Simulation summary

MnSe [Fm-3m] (on the lattice of MnS) was studied in r2SCAN meta-GGA, where its magnetic moment equals 2.3 Bohr magnetons per atom.
Within PBE+D3(BJ), Mo2V2S7Se [Pm] (-3% uniaxial strain along [001], other dimensions held) is found to have a magnetic moment of 0.1 Bohr magnetons per atom.
Within WC, Ti2Ta2Co5Ni [P4/mmm] is found to have a magnetic moment of 0.3 Bohr magnetons per atom.
Within optB88-vdW, Co3Ge2 [P-6m2] is found to have a magnetic moment of 0.4 Bohr magnetons per atom.
Within HSE06 hybrid DFT, Na2LiNi3O6 [P-1] (-4.5% biaxial strain in the (010) plane, other dimensions held) is found to have a magnetic moment of 0.2 Bohr magnetons per atom.
Measurements on PdMnSb (F-43m) find a saturation moment per atom of 1.32 μB (C1b). half-Heusler PdMnSb [F-43m] was studied in WC+SOC, where its magnetic moment equals 1.3 Bohr magnetons per atom.
L12 Ni3Cu (at 2 GPa) was studied in LDA (VWN) (remark: doubtful), where its magnetic moment equals 0.3 Bohr magnetons per atom.
Within GGA-PBEsol, NiSrO2 [Pnma] is found to have a magnetic moment of 0.3 Bohr magnetons per atom.
Within PBE+U, NiCu2As2O7 [C2/c] is found to have a magnetic moment of 0.0 Bohr magnetons per atom.
Within r²SCAN+rVV10, H4FePtO4 [P2/m] is found to have a magnetic moment of 0.2 Bohr magnetons per atom.
CoMg3F8 [Cmmm] (+1% (100) biaxial strain) was studied in GGA-PBEsol, where its magnetic moment equals 0.2 Bohr magnetons per atom.
Measurements on CoFe (Pm-3m) find a saturation moment per atom of 2.35 μB (CsCl type (B2), atomically ordered). CoFe [Pm-3m] was studied in GGA-PBEsol, where its magnetic moment equals 2.2 Bohr magnetons per atom.
Cu2CdSnO4 [P-3m1] (+3.6% biaxial strain in the (0001) plane, other dimensions held) was studied in GGA-PBEsol (remark: doubtful), where its magnetic moment equals 0.1 Bohr magnetons per atom.
MnTe2 [Pa-3] was studied in rev-vdW-DF2, where its magnetic moment equals 1.0 Bohr magnetons per atom.
Within PBE+D3(BJ), TaFeP2I2 [P-6m2] (+1.6% (0001) biaxial strain) is found to have a magnetic moment of 0.3 Bohr magnetons per atom.
Within LDA+U, MnInO3 [P63/mmc] (moments aligned ferromagnetically) is found to have a magnetic moment of 0.8 Bohr magnetons per atom.
Within GGA-PBEsol, NiPtFe [P3m1] (cell parameters taken from FeCoNi) is found to have a magnetic moment of 1.1 Bohr magnetons per atom.
CrCd2O4 [I4/mmm] (at 5 GPa) was studied in GGA-PBE, where its magnetic moment equals 0.3 Bohr magnetons per atom.
Within PBE+U, CsRb2Mn2F9 [P63/mmc] is found to have a magnetic moment of 0.6 Bohr magnetons per atom.
VMoSSeTe2 [P3m1] (at 1.5 GPa) was studied in DFT-LDA, where its magnetic moment equals 0.1 Bohr magnetons per atom.
YFe2B2 [I4/mmm] (-3% biaxial strain in the (100) plane) was studied in GGA-PBE, where its magnetic moment equals 0.3 Bohr magnetons per atom.
Within GGA-PBEsol, Co2Rh [C2/m] (under uniaxial strain of -2% in the [010] direction) is found to have a magnetic moment of 1.2 Bohr magnetons per atom.
Within DFT-LDA, NiCoPd2O4 [P2/m] (under uniaxial strain of -3% in the [001] direction) is found to have a magnetic moment of 0.1 Bohr magnetons per atom.
Within PBE+U, Fe2MnSr2O6 [C2/m] is found to have a magnetic moment of 1.2 Bohr magnetons per atom.